When a Si atom (bonded to 1 F at 1.59 Å and 3 C at 1.86 to 1.87 Å; bonded to the added F; 0.3 Å into the 4H-SiC from the interface) at a Si dangling bond (backed by three C) with added F (charge 0; 0.5 Å into the amorphous SiO2 from the interface) in a stack of SiO2 on 4H-SiC(1-100) is calculated with PBEsol ΔSCF on HSE06 geometries (remark: atoms' shifts narrowly missed their lab check; one small model of the interface; the frozen core made Si's shifts 12% too large in test molecules), the XPS binding-energy shift of Si 2p from the same atom's defect-free value is 0.82 eV, the initial-state Si 2p binding energy shift relative to the same atom in the defect-free structure is 0.66 eV and the final-state relaxation contribution to the Si 2p BE shift vs. the same atom with no defect is 0.16 eV.
We ran PBEsol ΔSCF on r²SCAN geometries on O on N's site next to P on Si's site in β-Si3N4 [P63/m] (charge -2, on the N site with 3 Si at 1.73 Å, atom: Si with 1 O at 1.63 Å and 3 N at 1.73 to 1.75 Å, 1.6 Å from the defect) (remark: such values missed their lab check; the frozen core may make Si's shifts 10 to 20% too large) and found that its Si 2p core-level shift (CLS) referenced to the ideal bulk crystal is -0.51 eV.
When a Si atom (bonded to 1 P at 2.30 Å and 3 Si at 2.36 to 2.41 Å; bonded to the added P; 2.1 Å into the Si from the interface) at a Si dangling bond (backed by three Si, a centre of the Pb family) with P in place of the Si (charge 0; 0.8 Å into the Si from the interface) in a stack of SiO2-covered Si(001) (model #3) is calculated with r²SCAN ΔSCF on HSE06 geometries (remark: atoms' shifts narrowly missed their lab check; one small model of the interface; the frozen core made Si's shifts 12% too large in test molecules), the XPS binding-energy shift of Si 2p from the same atom's defect-free value is 0.36 eV.
When a Si atom (bonded to 3 O at 1.60 to 1.63 Å and 1 N at 1.70 Å; 3.0 Å from the defect's centre; 0.9 Å into the amorphous Si4O5N2 from the interface) at an N vacancy (charge -1; 3.0 Å into the amorphous Si4O5N2 from the interface) in a stack of Si4O5N2-on-silicon system with (001) substrate orientation is calculated with HSE06 ΔSCF (remark: atoms' shifts narrowly missed their lab check; one small model of the interface; atoms move off their sites; the frozen core made Si's shifts 12% too large in test molecules; includes this model's interface dipole), the Si 2p CLS vs. the average BE inside defect-free Si is 2.64 eV.
We ran HSE06 ΔSCF on r²SCAN geometries on the W_Si defect in 4H-carborundum (4H polytype, charge +2, on the Si site with 4 C at 1.88 to 1.89 Å, atom: Si with 4 C at 1.87 to 1.93 Å, 3.2 Å from the defect) (remark: such values missed their lab check; the frozen core may make Si's shifts 10 to 20% too large) and found that its Si 2p XPS chemical shift vs. the equivalent site in the defect-free crystal is 0.95 eV and its Si 2p binding energy minus its site-averaged value in the defect-free lattice is 0.97 eV.
When interstitial F in diamond cubic Si [Fd-3m] (charge +1, atom: Si with 1 F at 1.75 Å and 3 Si at 2.33 Å, 1.7 Å from the defect) is calculated with PBEsol ΔSCF on r²SCAN geometries (remark: such values missed their lab check; one k-point can split like atoms by about 0.3 eV; the frozen core may make Si's shifts 10 to 20% too large), the Si 2p core-level shift (CLS) referenced to the ideal bulk crystal is 1.42 eV.
We ran HSE06 ΔSCF on a Si atom (bonded to 1 H at 1.46 Å and 3 O at 1.61 to 1.62 Å; bonded to the added H; 2.9 Å into the amorphous SiO2 from the SiO2/HfO2 interface nearest the channel's upper face) at interstitial H (charge -1; 2.2 Å into the amorphous SiO2 from the Si/SiO2 interface at the channel's upper face) in a stack of Si(001)/SiO2/HfO2 stack (remark: atoms' shifts narrowly missed their lab check; one small model of the interface; includes a wider rearrangement of the stack; the frozen core made Si's shifts 12% too large in test molecules; includes this model's interface dipole) and found that its Si 2p CLS vs. the average BE inside defect-free Si is 2.99 eV.
We ran r²SCAN ΔSCF on the O_i–Si_Ga pair in monoclinic InGaZnO4 (indium gallium zinc oxide) [P2/m] (Ga and Zn ordered in rows, charge +1, on the O site with 1 Ga at 1.94 Å and 3 In at 2.21 to 2.23 Å, atom: Si with 5 O at 1.70 to 1.81 Å, part of the defect) (remark: such values missed their lab check; the frozen core may make Si's shifts 10 to 20% too large) and found that its Si 2p core-level binding energy shift relative to substitutional Si on the Ga site in charge state +1 is 0.26 eV, its initial-state contribution to the Si 2p core-level shift relative to substitutional Si on the Ga site in charge state +1 is 0.37 eV and its Si 2p XPS shift due to final-state effects (referenced to silicon substituting for gallium in the +1 charge state) is -0.11 eV.